formula	space group	method	D(E) averaged from about 0.2 eV below to about 0.2 eV above EF [states/eV per atom]	mean Fermi velocity ⟨vF⟩ [10⁵ m/s]
B2 TaRu	Pm-3m	TPSS	1.473	3.529